DFT results

- Cs<sub>2</sub>AlHF<sub>4</sub> (space group P4/mmm, #123): HSE06 bulk elastic modulus 24 GPa
- Sc2CrH6 (space group Fm-3m): PET-OMat-S+D3(BJ) (machine-learned potential) bulk elastic modulus 108 GPa
- MnRu<sub>5</sub>Al<sub>4</sub> (space group P4/mmm, #123): PET-OMat-S (machine-learned potential) bulk elastic modulus 191 GPa
- CaNiAl (space group Pbcm, #57): SevenNet-l3i5 (machine-learned potential) bulk elastic modulus 67 GPa
- Ti2CSb (space group R-3m): PBEsol bulk elastic modulus 139 GPa
- silicon disulfide (SiS<sub>2</sub>) (space group C2/c, #15): r2SCAN+D3(BJ) bulk elastic modulus 17 GPa
- Ga<sub>6</sub>As<sub>5</sub>N (space group P31m, #157): r²SCAN bulk elastic modulus 84 GPa
- BaPt<sub>4</sub>Al<sub>4</sub> (space group I4/m, #87): PBEsol bulk elastic modulus 114 GPa